DFT results

With LDA, we obtain for In₂CO (R3̄m) an average DOS within approximately ±0.2 eV of the Fermi level of 0.139 states/eV per atom.

With PBEsol, we obtain for HfNi₂Si₂ (I4/mmm) (at 5 GPa) an average DOS within approximately ±0.2 eV of the Fermi level of 0.527 states/eV per atom.

Calculations on Zn₅SSe₂Te₂ (I4mm) with LDA+SOC yield an average DOS within approximately ±0.2 eV of the Fermi level of 0.168 states/eV per atom.

With MS2, we obtain for CuRh₃ (P4/mmm) an average DOS within approximately ±0.2 eV of the Fermi level of 0.946 states/eV per atom and an avg. Fermi velocity vF of 4.058 10⁵ m/s.

With r2SCAN, we obtain for L21 ScNi₂Sn an average DOS within approximately ±0.2 eV of the Fermi level of 0.600 states/eV per atom, an avg. Fermi velocity vF of 3.911 10⁵ m/s, a directionally averaged bare plasma frequency of 3.931 eV and a product of resistivity and electron mean free path, averaged over directions of 13.52 10⁻¹⁶ Ω m².

Calculations on Ba₂CaScSb₂ (P4̄m2) with r2SCAN+SOC yield an average DOS within approximately ±0.2 eV of the Fermi level of 1.283 states/eV per atom.

With rev-vdW-DF2, we obtain for LaNi₂Ga (R3̄m) (on the lattice of LaNi2Si) (remark: doubtful: the average over energy may be far from the value at the Fermi level itself, and can even change the other way) an average DOS within approximately ±0.2 eV of the Fermi level of 0.706 states/eV per atom.

With r2SCAN, we obtain for MgLaPt₂Al₂ (P3̄m1) an average DOS within approximately ±0.2 eV of the Fermi level of 0.524 states/eV per atom.

Calculations on ZnAu₂Al (P4/mmm) with r2SCAN yield an average DOS within approximately ±0.2 eV of the Fermi level of 0.215 states/eV per atom and an avg. Fermi velocity vF of 13.55 10⁵ m/s.

With PBEsol, we obtain for PdNiSn4 (P4/mmm) (on the lattice of PdAuSn4) an average DOS within approximately ±0.2 eV of the Fermi level of 0.509 states/eV per atom, a directionally averaged bare plasma frequency of 5.856 eV, an ab-plane unscreened plasma frequency of 6.136 eV, a Drude plasma energy ħω_p along the c axis of 5.251 eV, a product of resistivity and electron mean free path, averaged over directions of 12.03 10⁻¹⁶ Ω m² and an in-plane ρ0 × λ (⊥ c) of 10.99 10⁻¹⁶ Ω m².

Calculations on TaPt₂S₂Se₄ (P3m1) with HISS+SOC yield an average DOS within approximately ±0.2 eV of the Fermi level of 0.205 states/eV per atom.

With OFR2, we obtain for GdMnCo₄ (F4̄3m) (remark: not the ground state) an average DOS within approximately ±0.2 eV of the Fermi level of 1.109 states/eV per atom, a spin polarization near the Fermi level of -78.21 % and a largest atomic spin magnetic moment of 6.547 Bohr magnetons.

Calculations on Mg2BiS (R-3m) with LDA yield an average DOS within approximately ±0.2 eV of the Fermi level of 0.226 states/eV per atom and an avg. Fermi velocity vF of 8.857 10⁵ m/s.

With rVV10, we obtain for TiMoSSe₃ (P3m1) (+1.6% biaxial strain in the (0001) plane, other dimensions held) an average DOS within approximately ±0.2 eV of the Fermi level of 0.447 states/eV per atom, a strain energy per atom of 6.306 meV atom⁻¹ and a mean biaxial stress (tension positive) of 2.825 GPa.

Calculations on Ti₂GeN (R3̄m) with HSE06 yield an average DOS within approximately ±0.2 eV of the Fermi level of 0.455 states/eV per atom and an avg. Fermi velocity vF of 5.394 10⁵ m/s.

With PBEsol, we obtain for Ca2LaO3 (P-3m1) an average DOS within approximately ±0.2 eV of the Fermi level of 0.218 states/eV per atom, a G_VRH of 73.99 GPa, an isotropic Young's modulus in the Voigt–Reuss–Hill (VRH) scheme of 184.0 GPa, an elastic stiffness coefficient c11 of 208.0 GPa, an elastic stiffness coefficient c12 of 62.44 GPa and an elastic stiffness coefficient c13 of 79.70 GPa.